{"formula": "δ-tungsten mononitride", "xc": "DFT-PBEsol", "elastic stiffness coefficient c13 [GPa]": 285.0, "elastic stiffness coefficient c33 [GPa]": 756.1, "elastic stiffness coefficient c44 [GPa]": 126.9, "Poisson's ratio ν_H in the Hill approximation": 0.308, "v_L (polycrystal) [km/s]": 6.317, "v_t (polycrystal) [km/s]": 3.329}
{"formula": "TiTaCN", "sg": "P4/mmm", "xc": "DFT-PBEsol", "elastic stiffness coefficient c13 [GPa]": 132.3, "elastic stiffness coefficient c33 [GPa]": 715.9, "elastic stiffness coefficient c44 [GPa]": 172.2, "unscreened plasma energy averaged over polarisation directions [eV]": 7.603, "in-plane Drude plasma frequency [eV]": 7.650, "Drude plasma frequency for light polarized along c [eV]": 7.507}
{"formula": "tetragonal TiIr3", "sg": "I4/mmm", "xc": "DFT (r2SCAN)", "elastic stiffness coefficient c13 [GPa]": 221.4, "elastic stiffness coefficient c33 [GPa]": 505.9, "elastic stiffness coefficient c44 [GPa]": 223.6, "unscreened plasma energy averaged over polarisation directions [eV]": 5.046, "in-plane Drude plasma frequency [eV]": 5.018, "Drude plasma frequency for light polarized along c [eV]": 5.103}
{"formula": "tetragonal TiCuAl2", "sg": "P4/mmm", "xc": "DFT-PBEsol", "elastic stiffness coefficient c13 [GPa]": 89.26, "elastic stiffness coefficient c33 [GPa]": 191.4, "elastic stiffness coefficient c44 [GPa]": 102.9, "unscreened plasma energy averaged over polarisation directions [eV]": 4.556, "in-plane Drude plasma frequency [eV]": 4.261, "Drude plasma frequency for light polarized along c [eV]": 5.097}
{"formula": "tetragonal Ta2RuPt", "sg": "I4/mmm", "xc": "DFT-PBEsol", "elastic stiffness coefficient c13 [GPa]": 204.8, "elastic stiffness coefficient c33 [GPa]": 448.1, "elastic stiffness coefficient c44 [GPa]": 131.0, "unscreened plasma energy averaged over polarisation directions [eV]": 6.310, "in-plane Drude plasma frequency [eV]": 6.892, "Drude plasma frequency for light polarized along c [eV]": 4.946}
{"formula": "trigonal ordered In0.5Ga0.5N", "sg": "P3m1", "case": "ε_biax = -1.2% in the (0001) plane", "xc": "DFT-PBEsol", "elastic stiffness coefficient c13 [GPa]": 99.72, "elastic stiffness coefficient c33 [GPa]": 332.4, "elastic stiffness coefficient c44 [GPa]": 57.83, "E_strained − E_unstrained [meV atom⁻¹]": 4.167, "mean in-plane normal stress in the tension-positive convention [GPa]": -3.771, "Poisson's ratio ν_H in the Hill approximation": 0.311}
{"formula": "trigonal Sc2InN3", "sg": "P-3m1", "xc": "DFT-PBEsol", "elastic stiffness coefficient c13 [GPa]": 101.7, "elastic stiffness coefficient c33 [GPa]": 385.6, "elastic stiffness coefficient c44 [GPa]": 101.6, "Poisson's ratio ν_H in the Hill approximation": 0.245, "v_L (polycrystal) [km/s]": 7.911, "v_t (polycrystal) [km/s]": 4.600}
{"formula": "rhombohedral GaScAl2N4", "sg": "R-3m", "xc": "DFT-PBEsol", "elastic stiffness coefficient c13 [GPa]": 86.05, "elastic stiffness coefficient c33 [GPa]": 549.0, "elastic stiffness coefficient c44 [GPa]": 147.4, "Poisson's ratio ν_H in the Hill approximation": 0.213, "v_L (polycrystal) [km/s]": 9.616, "v_t (polycrystal) [km/s]": 5.804}